crystal	symmetry	functional	K_0 [GPa]
cubic GaTi₆Si	Pm3̄	PET-OMat-S (machine-learned potential)	115